Calculations on interstitial Ga in Hf2TaC3 (Pnma) with DFT-r2SCAN (remark: with one C atom pushed out of its site, with the framework broken) yield an E_bind (single Ga interstitial) of -6.94 eV. Calculations on an interstitial Ga atom (Ga_i) in monoclinic InIr2O6 (P2_1/m) with DFT-r2SCAN (remark: may include the filling of a band) yield an E_bind (single Ga interstitial) of 1.61 eV. With DFT-r2SCAN, we obtain for an interstitial Ga atom (Ga_i) in tetragonal Fe4AlSi3 (P4/mmm) (remark: with one Fe atom pushed out of its site, with the framework broken) an E_bind (single Ga interstitial) of -7.81 eV. Calculations on interstitial Ga in TlTb5Te4 (I4/m) with r2SCAN+rVV10 (remark: 4f moments left out) yield an E_bind (single Ga interstitial) of -2.42 eV, a volume occupied by a single inserted Ga atom of 25.7 Å3 and a total magnetic moment of the cell with one extra Ga atom relative to the pristine cell of 0.00 μB. Calculations on an interstitial Ga atom (Ga_i) in orthorhombic Ti2Ge3Si (C222_1) with DFT-r2SCAN (remark: with the framework broken) yield an E_bind (single Ga interstitial) of -3.04 eV.